Calculated properties

- anti-CdCl2-type Cs2O, (11-20) surface plane, 18.6 Å thin film: HSE06@PBE calculated band gap 2.1 eV [measured: bulk Cs2O (R-3m): band gap = 2.0 eV]
- In2Ga5AlN8 (Pm): DFT-PBE calculated largest spacing between adjacent energy levels near the Fermi level 0.747 eV, calculated HOMO-LUMO energy gap ΔEHL 0.747 eV